r2SCAN+U predicts that Mn2InO5 (#55) has a m*_DOS (electrons) of 4.8 m₀, a conduction-band effective DOS at 300 K of 2.6e+20 cm⁻³, an energy separation to the next conduction band of the same spin of 0.20 eV, an effective mass of holes of 2.7 m₀, a valence-band density-of-states effective mass of 3.6 m₀ and a valence band effective density of states Nv at 300 K of 1.7e+20 cm⁻³.